Computed values

| crystal | space group | theory | result | measured |
|---|---|---|---|---|
| fluorite-type yttrium(II) hydride | - | DFT (PBEsol) | crystallographic density D_x 4.414 g/cm³; average nearest-neighbor distance around Y (CN = 8) 2.231 angstrom | density 4.41 g/cm³ |
| Hf4NbMoC5N | No. 1 | r2SCAN meta-GGA | crystallographic density D_x 11.52 g/cm³; mean nearest-neighbor separation 2.220 angstrom; a-axis length 5.383 angstrom; unit-cell parameter b 5.495 angstrom; lattice constant c 5.495 angstrom; average nearest-neighbor distance around N (CN = 6) 2.283 angstrom | - |
| K4In3GaS8 | P1 | r2SCAN meta-GGA | crystallographic density D_x 3.078 g/cm³; mean nearest-neighbor separation 2.566 angstrom; a-axis length 6.501 angstrom; unit-cell parameter b 6.506 angstrom; lattice constant c 10.55 angstrom; average nearest-neighbor distance around In (CN = 4) 2.478 angstrom | - |
| GeCr2VSe2S4 | No. 1 | DFT (PBEsol) | crystallographic density D_x 4.769 g/cm³; mean nearest-neighbor separation 2.377 angstrom; a-axis length 6.139 angstrom; unit-cell parameter b 6.156 angstrom; lattice constant c 6.435 angstrom; average nearest-neighbor distance around Se (CN = 4) 2.501 angstrom | - |